First-principles data

We ran r2SCAN with spin–orbit coupling on CB electrons in BGa3N4 in Cm and found that its Seebeck coefficient S at T = 600 K and doping concentration 1e+18 cm⁻³ is -419 μV K⁻¹, its Seebeck coefficient S at T = 600 K and doping concentration 1e+19 cm⁻³ is -228 μV K⁻¹ and its Seebeck coefficient S at T = 600 K and doping concentration 1e+20 cm⁻³ is -79 μV K⁻¹. We ran r2SCAN with spin–orbit coupling on positive charge carriers (holes) in F3Ga2O9P3 in P63/m (remark: The holes are so heavy that they may hop rather than move in bands, which the calculation assumes) and found that its Seebeck coefficient S at T = 900 K and doping concentration 1e+18 cm⁻³ is 908 μV K⁻¹, its Seebeck coefficient S at T = 900 K and doping concentration 1e+19 cm⁻³ is 710 μV K⁻¹, its Seebeck coefficient S at T = 900 K and doping concentration 1e+20 cm⁻³ is 512 μV K⁻¹ and its Seebeck coefficient S at T = 900 K and doping concentration 1e+21 cm⁻³ is 314 μV K⁻¹.